{"formula": "diamond-cubic Ge", "case": "divacancy (V2) (V_Ge–V_Ge), spin magnetic moments of 1 and 2 μB in charge states -1 and -2, respectively", "xc": "HISS", "remark": "the spin is unsure; other motions may carry the capture; the carrier moves to other atoms on the way, and a lower barrier may exist; the carrier changes its orbital on the way; such barriers missed their lab check, and real ones can be far lower", "nonradiative hole capture barrier in the Marcus approximation, charge state -2 before capture [eV]": 0.50}
{"formula": "hexagonal La2O3", "sg": "P-3m1", "case": "N on O's site, net spin 1 μB at charge +6 and 0 μB at charge +5, in a metastable form at charge +5", "xc": "DFT-HSE06", "remark": "it has rearranged away from the named sites; one charge is never the lowest (negative U); an unsure charge correction; the host also self-traps holes; from an extrapolated curve; such barriers missed their lab check, and real ones can be far lower", "nonradiative hole capture barrier in the Marcus approximation, charge state +5 before capture [eV]": 0.14}
{"formula": "zinc-blende CdTe", "sg": "No. 216", "case": "rhenium-for-cadmium substitution, spin magnetic moments of 4 and 5 μB in charge states +1 and 0, respectively, metastable in charge state +1", "xc": "DFT-HSE06", "remark": "such barriers missed their lab check, and real ones can be far lower", "Marcus-theory energy barrier to electron capture, initial charge +1 [eV]": 0.26, "nonradiative hole capture barrier in the Marcus approximation, charge state 0 before capture [eV]": 0.06}
{"formula": "diamond cubic Si", "case": "silicon–germanium complex (Si_i–Ge_Si), spin magnetic moments of 1 and 0 μB in charge states +1 and 0, respectively, metastable in charge state +1", "xc": "DD-r²SCAN", "remark": "it has rearranged away from the named sites; one charge is never the lowest (negative U); one vibration describes it poorly; such barriers missed their lab check, and real ones can be far lower", "Marcus-theory energy barrier to electron capture, initial charge +1 [eV]": 0.23, "nonradiative hole capture barrier in the Marcus approximation, charge state 0 before capture [eV]": 0.00}